DFT results

When a recoiling O atom in HfO2 (monoclinic baddeleyite structure, axes a < b < c, β = 99°, bonded to 3 Hf, 192-atom cell at 0 K, kicked along [0.79 -1 0.68], 33° from pointing at a bonded neighbour, on a line that passes 1.0 Å from the O atom 2.6 Å ahead) is calculated with r2SCAN molecular dynamics, the largest single-atom E_kin excluding the struck atom, following a recoil of 11.9 eV is 0.8 eV, the largest single-atom E_kin excluding the struck atom, following a recoil of 14.3 eV is 1.0 eV, the largest single-atom E_kin excluding the struck atom, following a recoil of 17.2 eV is 1.3 eV, the largest single-atom E_kin excluding the struck atom, following a recoil of 20.6 eV is 1.7 eV, the largest single-atom E_kin excluding the struck atom, following a recoil of 24.8 eV is 2.0 eV and the largest single-atom E_kin excluding the struck atom, following a recoil of 27.1 eV is 2.2 eV. We ran r2SCAN molecular dynamics on a recoiling O atom in Al2O3 (corundum structure, bonded to 4 Al, 190-atom cell at 0 K, kicked about 3° off [0001], 49° from pointing at a bonded neighbour, on a line that passes 0.3 Å from the O atom 4.3 Å ahead) and found that its largest single-atom E_kin excluding the struck atom, following a recoil of 32.6 eV is 3.2 eV and its largest single-atom E_kin excluding the struck atom, following a recoil of 35.7 eV is 4.0 eV. We ran r2SCAN molecular dynamics on a recoiling N atom in AlN (P63mc) (wurtzite structure, bonded to 4 Al, 192-atom cell at 0 K, kicked about 3° off the line of one of its bonds, towards that neighbour, 3° from pointing at a bonded neighbour, 71° from the c axis, on a line that passes 0.1 Å from the Al atom 1.9 Å ahead) and found that its largest single-atom E_kin excluding the struck atom, following a recoil of 35.7 eV is 23.9 eV, its largest single-atom E_kin excluding the struck atom, following a recoil of 39.1 eV is 26.6 eV and its largest single-atom E_kin excluding the struck atom, following a recoil of 42.8 eV is 29.6 eV. We ran r2SCAN molecular dynamics on a recoiling Si atom in Si (Fd-3m) (bonded to 4 Si, 144-atom cell at 0 K, kicked along [0.84 -0.49 -1], 15° from pointing at a bonded neighbour, on a line that passes 0.6 Å from the Si atom 2.3 Å ahead) and found that its largest single-atom E_kin excluding the struck atom, following a recoil of 6.91 eV is 3.7 eV, its largest single-atom E_kin excluding the struck atom, following a recoil of 8.29 eV is 4.5 eV, its largest single-atom E_kin excluding the struck atom, following a recoil of 9.95 eV is 5.5 eV, its largest single-atom E_kin excluding the struck atom, following a recoil of 11.9 eV is 6.8 eV, its largest single-atom E_kin excluding the struck atom, following a recoil of 13.1 eV is 7.5 eV and its largest single-atom E_kin excluding the struck atom, following a recoil of 14.3 eV is 8.3 eV. When the C primary knock-on atom (PKA) in C (Fd3̄m, cubic) (PKA coordinated by 4 C, 184-atom supercell, 0 K, recoil direction [-1 0.19 0], 47° from the direction to a bonded neighbor, impact parameter 0.7 Å with the C atom 3.5 Å ahead) is calculated with r2SCAN molecular dynamics, the largest single-atom E_kin excluding the struck atom, following a recoil of 35.7 eV is 4.1 eV. We ran r2SCAN molecular dynamics on the N primary knock-on atom (PKA) in Si₃N₄ (β phase of Si₃N₄, site off the 3-fold axes coordinated by 3 Si, 182 atoms, T = 0 K, knock-on along [-0.28 -0.4 0.68 1] at 27° to a bond vector from the site, aimed 0.5 Å wide of the N atom 2.8 Å ahead) and found that its largest single-atom E_kin excluding the struck atom, following a recoil of 11.9 eV is 3.3 eV, its largest single-atom E_kin excluding the struck atom, following a recoil of 17.2 eV is 4.9 eV, its largest single-atom E_kin excluding the struck atom, following a recoil of 20.6 eV is 5.8 eV, its largest single-atom E_kin excluding the struck atom, following a recoil of 24.8 eV is 7.0 eV, its largest single-atom E_kin excluding the struck atom, following a recoil of 27.1 eV is 7.6 eV and its largest single-atom E_kin excluding the struck atom, following a recoil of 29.7 eV is 8.2 eV. When the As primary knock-on atom (PKA) in GaAs (F4̄3m, cubic) (4-fold coordinated by Ga, 144 atoms in the cell, 0 K, knock-on direction ≈3° from [110] and 33° from an outward bond vector, As atom 4.0 Å ahead and 0.2 Å off that line) is calculated with r2SCAN molecular dynamics, the largest single-atom E_kin excluding the struck atom, following a recoil of 20.6 eV is 5.1 eV, the largest single-atom E_kin excluding the struck atom, following a recoil of 24.8 eV is 5.8 eV, the largest single-atom E_kin excluding the struck atom, following a recoil of 27.1 eV is 6.1 eV and the largest single-atom E_kin excluding the struck atom, following a recoil of 29.7 eV is 6.5 eV. We ran r2SCAN molecular dynamics on the O primary knock-on atom (PKA) in MgO (Fm3̄m, cubic) (PKA bonded to 6 Mg, 184-atom supercell, 0 K, recoil along [-0.24 -0.73 1], 37° from the direction to a bonded neighbor, impact parameter 0.7 Å relative to the O atom 2.9 Å ahead) and found that its largest single-atom E_kin excluding the struck atom, following a recoil of 11.9 eV is 1.7 eV, its largest single-atom E_kin excluding the struck atom, following a recoil of 17.2 eV is 2.5 eV, its largest single-atom E_kin excluding the struck atom, following a recoil of 20.6 eV is 3.8 eV, its largest single-atom E_kin excluding the struck atom, following a recoil of 22.6 eV is 2.7 eV and its largest single-atom E_kin excluding the struck atom, following a recoil of 24.8 eV is 2.8 eV. We ran r2SCAN molecular dynamics on the Ge primary knock-on atom (PKA) in Ge (Fd3̄m, cubic) (PKA coordinated by 4 Ge, 144-atom supercell, 0 K, recoil direction [0.69 1 -0.38], 54° from the direction to a bonded neighbor, impact parameter 1.3 Å with the Ge atom 4.5 Å ahead) and found that its largest single-atom E_kin excluding the struck atom, following a recoil of 20.6 eV is 2.6 eV, its largest single-atom E_kin excluding the struck atom, following a recoil of 24.8 eV is 4.3 eV, its largest single-atom E_kin excluding the struck atom, following a recoil of 27.1 eV is 5.3 eV and its largest single-atom E_kin excluding the struck atom, following a recoil of 29.7 eV is 6.5 eV.